compound	method	remark	thermodynamic threshold energy at 0 K [eV]
TeO2F + F⁻ channel of DEA to gaseous TeO2F2	ωB97M-V//ωB97X-D3(BJ)	not checked against measurements; unsure, as CCSD(T) disagrees	0.00
gas-phase dissociative electron attachment e⁻ + BH(OiPr) → B(OiPr) + H⁻	PBE0-D3(BJ)//ωB97X-D3(BJ)	not checked against measurements	1.92
the gas-phase dissociative electron attachment e⁻ + AlMe3(AsH3) → AlMe2(AsH3) + CH3⁻	PBE0-D3(BJ)//ωB97X-D3(BJ)	not checked against measurements	3.46
the gas-phase ion-pair formation e⁻ + Co(CO)(NO)(PF3) → Co(CO)(NO)⁺ + PF3⁻ + e⁻	B2GP-PLYP-D3(BJ)//ωB97X-D3(BJ)	not checked against measurements	8.85
the gas-phase dissociative electron attachment e⁻ + BH(OH)2 → BH(OH) + OH⁻	r2SCAN-D4//ωB97X-D3(BJ)	not checked against measurements	4.52
gas-phase EI fragmentation pathway HCOCl + e⁻ → CHCl + O⁺ + 2e⁻	ωB97M-V//ωB97X-D3(BJ)	not checked against measurements; a ground state's spin is unsure	21.52
gas-phase dissociative ionization e⁻ + SiEt3Cl → SiEt2Cl⁺ + C2H5 + 2 e⁻	r2SCAN-D4//ωB97X-D3(BJ)	not checked against measurements	10.04
gas-phase negative ion formation via e⁻ + SiOFBr → SiOF⁻ + Br	PBE0-D3(BJ)//ωB97X-D3(BJ)	not checked against measurements	0.83